Calculated properties

According to r²SCAN with hybrid band edges, an amorphous Ca0.7Y0.3O0.84N0.21 gate dielectric on GaN (remark: a learned potential made the glass; this method failed a lab check: barrier for electrons) has an electron injection barrier of 0.427 eV.
At the r²SCAN with HSE06 band edges level, Zr3Cu4Si2 deposited on InAlP2 (001) (remark: this method failed its lab check) shows a Schottky barrier to the conduction band of 0.77 eV and a Schottky barrier to the valence band of 1.46 eV.
At the r²SCAN with HSE06 band edges level, Ir deposited on AlP (001) (remark: this method failed a lab check: a barrier's change between two contacts on one III–V crystal; this method failed a lab check: a barrier's change between two nitrides or other such compounds on Si or Ge) shows a Schottky barrier to the conduction band of 0.61 eV and a Schottky barrier to the valence band of 1.65 eV.
According to r²SCAN with HSE06 band edges, PdAs2 deposited on Ge (100) (remark: this method failed its lab check) has a Schottky barrier to the conduction band of 0.71 eV and a Schottky barrier to the valence band of -0.05 eV.
At the r²SCAN+rVV10 with HSE06 band edges level, the YGe (010) (Cmcm)/ZnS (10-10) (P63mc) [4H polytype] contact (remark: this method failed a lab check: a barrier's change between two metals on one substrate) shows a Schottky barrier to the conduction band of 1.12 eV and a Schottky barrier to the valence band of 2.32 eV.
At the r²SCAN+rVV10 with HSE06 band edges level, P6/mmm YCu5(10-10) on P63/mmc CaIn2P2(0001) (remark: this method failed a lab check: a barrier's change between two metals on one substrate) shows a Schottky barrier to the conduction band of 0.91 eV and a Schottky barrier to the valence band of 0.23 eV.
According to r²SCAN+rVV10 with HSE06 band edges, Pm-3m ScPd3(111) on R-3m LiCoO2(0001) (remark: this method failed a lab check: a barrier's change between two metals on one substrate) has a Schottky barrier to the conduction band of 1.47 eV and a Schottky barrier to the valence band of 2.78 eV.
At the r²SCAN with HSE06 band edges level, Pd3Pb deposited on AlP (110) (remark: this method failed its lab check) shows a Schottky barrier to the conduction band of 0.83 eV and a Schottky barrier to the valence band of 1.42 eV.